First-principles data

1. shandite-type Co<sub>3</sub>S<sub>2</sub>Sn<sub>2</sub>, neutral S on the Co site, 28-atom cell, from the pure elements: r2SCAN+rVV10 (remark: doubtful: it includes the strain energy of another functional's geometry) defect formation enthalpy ΔH<sub>f</sub> 2.91 eV
2. alpha-cristobalite O<sub>2</sub>Si, neutral O vacancy, 24-atom cell, O-rich: GGA-PBEsol defect formation enthalpy ΔH<sub>f</sub> 5.21 eV
3. tetragonal La<sub>2</sub>MnSb<sub>4</sub> in P-4m2, neutral La self-interstitial, 28-atom cell, from the pure elements: GGA-PBEsol defect formation enthalpy ΔH<sub>f</sub> 0.79 eV
4. FeB-type SiTi, neutral B at an interstitial site, 32-atom cell, Si-rich: SevenNet-0 (machine-learned potential) defect formation enthalpy ΔH<sub>f</sub> 0.02 eV
5. Co2SiO4 in Fd-3m, neutral Co vacancy, 28-atom cell, from the pure elements: vdW-DF-C09 (remark: doubtful: it includes the strain energy of another functional's geometry) defect formation enthalpy ΔH<sub>f</sub> 1.27 eV
6. monoclinic S<sub>3</sub>Se<sub>2</sub>Zn<sub>5</sub> in Cm, neutral S vacancy (site 3 of 3), 30-atom cell, from the pure elements: PET-OMAD-S (machine-learned potential) defect formation enthalpy ΔH<sub>f</sub> 3.66 eV
7. monoclinic CGe<sub>4</sub>Si<sub>4</sub>Sn in Cm, neutral Ge vacancy (site 1 of 4), 30-atom cell, from the pure elements: vdW-DF-cx (remark: doubtful: it includes the strain energy of another functional's geometry) defect formation enthalpy ΔH<sub>f</sub> 0.73 eV
8. Al<sub>2</sub>SSe, neutral Al vacancy (next to 1 Al and 3 S) in a sheet, 36-atom cell, from the pure elements: revPBE+D3(BJ) (remark: doubtful: it includes the strain energy of another functional's geometry) defect formation enthalpy ΔH<sub>f</sub> 2.33 eV
9. trigonal CNTi<sub>2</sub> in P-3m1, neutral N vacancy (site 2 of 2), 48-atom cell, from the pure elements: SevenNet-l3i5 (machine-learned potential) defect formation enthalpy ΔH<sub>f</sub> 3.17 eV
10. cubic Ir<sub>7</sub>Sc<sub>4</sub>Si<sub>6</sub> in Im-3m, neutral Sc vacancy, 34-atom cell, from the pure elements: GGA-PBEsol defect formation enthalpy ΔH<sub>f</sub> 4.56 eV
11. Ge3N4 in I-43d, neutral Ge interstitial, 28-atom cell, N-rich: MACE-MPA-0 (machine-learned potential) defect formation enthalpy ΔH<sub>f</sub> 7.00 eV
12. trigonal Ga<sub>5</sub>InN<sub>6</sub> in P3m1, neutral N vacancy (site 5 of 6), 36-atom cell, from the pure elements: DFT-LDA (remark: doubtful: it includes the strain energy of another functional's geometry) defect formation enthalpy ΔH<sub>f</sub> 4.10 eV
13. hexagonal S<sub>4</sub>VW in P-6m2, neutral H at an interstitial site, 24-atom cell, from the pure elements: PET-OMat-S (machine-learned potential) (remark: doubtful: it includes the strain energy of another functional's geometry) defect formation enthalpy ΔH<sub>f</sub> 0.15 eV
14. trigonal Ge<sub>3</sub>Si<sub>2</sub>Sn in P3m1, neutral Ge on the Sn site, 24-atom cell, from the pure elements: r²SCAN (remark: doubtful: it includes the strain energy of another functional's geometry) defect formation enthalpy ΔH<sub>f</sub> -0.31 eV
15. tetragonal BaO<sub>3</sub>Ti in P4mm, neutral Ba vacancy, 40-atom cell, from the pure elements: GGA-PBE (remark: doubtful) defect formation enthalpy ΔH<sub>f</sub> 8.41 eV
16. cubic GaIn<sub>3</sub>P<sub>4</sub> in P-43m, neutral He at an interstitial site, 32-atom cell, from the pure elements: r²SCAN defect formation enthalpy ΔH<sub>f</sub> 0.69 eV
17. wurtzite GaN in P6<sub>3</sub>mc, neutral O at an interstitial site, 36-atom cell, Ga-rich: GGA-PBEsol defect formation enthalpy ΔH<sub>f</sub> 1.71 eV
18. hR6-CaSi<sub>2</sub>, neutral Si self-interstitial, 24-atom cell, Ca-rich: r²SCAN defect formation enthalpy ΔH<sub>f</sub> 3.21 eV
19. WMoN2 in P3m1, neutral W vacancy (site 1 of 2), 32-atom cell, from the pure elements: r²SCAN (remark: doubtful: it includes the strain energy of another functional's geometry) defect formation enthalpy ΔH<sub>f</sub> 0.33 eV
20. tetragonal Al<sub>4</sub>As<sub>2</sub>PSb in I-4, neutral As vacancy (site 1 of 2), 32-atom cell, from the pure elements: AM05 (remark: doubtful: it includes the strain energy of another functional's geometry) defect formation enthalpy ΔH<sub>f</sub> 3.71 eV
21. trigonal CHfN<sub>2</sub>Ti<sub>2</sub> in P3m1, neutral Ti vacancy (next to 3 C and 3 N), 24-atom cell, from the pure elements: vdW-DF2 (remark: doubtful: it includes the strain energy of another functional's geometry) defect formation enthalpy ΔH<sub>f</sub> 4.25 eV
22. monoclinic CdCuMg<sub>4</sub>O<sub>6</sub> in P2/m, neutral O vacancy (site 3 of 4), 24-atom cell, from the pure elements: DFT-LDA defect formation enthalpy ΔH<sub>f</sub> 5.82 eV
23. trigonal OsPTi in P31m, neutral Ti vacancy, 27-atom cell, from the pure elements: GGA-PBE (remark: doubtful: it includes the strain energy of another functional's geometry) defect formation enthalpy ΔH<sub>f</sub> 1.91 eV
24. tetragonal HfO<sub>8</sub>Si<sub>2</sub>Zr in I-4m2, neutral O self-interstitial, 36-atom cell, from the pure elements: GGA-PBEsol defect formation enthalpy ΔH<sub>f</sub> 2.04 eV
25. tetragonal Al<sub>3</sub>As<sub>2</sub>Sb in I-4m2, neutral As on the Sb site, 30-atom cell, from the pure elements: WC (remark: doubtful: it includes the strain energy of another functional's geometry) defect formation enthalpy ΔH<sub>f</sub> -0.70 eV
26. orthorhombic GeHfO<sub>4</sub> in Cmmm, neutral Ge on the Hf site, 24-atom cell, from the pure elements: MS2 (remark: doubtful: it includes the strain energy of another functional's geometry) defect formation enthalpy ΔH<sub>f</sub> 6.15 eV
27. monoclinic AlIn<sub>4</sub>P<sub>3</sub>Sb<sub>2</sub> in Cm, neutral Al on the In site (site 2 of 4), 30-atom cell, from the pure elements: GGA-PBE (remark: doubtful: it includes the strain energy of another functional's geometry) defect formation enthalpy ΔH<sub>f</sub> -0.45 eV
28. triclinic As<sub>2</sub>GaIn in P1, neutral As vacancy (site 6 of 6), 24-atom cell, from the pure elements: r²SCAN defect formation enthalpy ΔH<sub>f</sub> 2.37 eV
29. Pb5S3Se2 in C2/m, neutral S vacancy (site 1 of 2), 30-atom cell, from the pure elements: r²SCAN defect formation enthalpy ΔH<sub>f</sub> 2.41 eV
30. MgScB4 in Pmmm, neutral B vacancy (site 1 of 2), 24-atom cell, from the pure elements: GGA-PBE (remark: doubtful: it includes the strain energy of another functional's geometry) defect formation enthalpy ΔH<sub>f</sub> 3.23 eV
31. corundum-type Ga<sub>2</sub>O<sub>3</sub>, neutral Li at an interstitial site, 40-atom cell, Ga-rich: LAK (remark: doubtful: it includes the strain energy of another functional's geometry) defect formation enthalpy ΔH<sub>f</sub> 2.06 eV
32. trigonal Al<sub>2</sub>C<sub>4</sub>Ta<sub>3</sub>Zr<sub>3</sub> in P-3m1, neutral Ta vacancy (6-fold site), 36-atom cell, from the pure elements: GGA-PBEsol defect formation enthalpy ΔH<sub>f</sub> 7.58 eV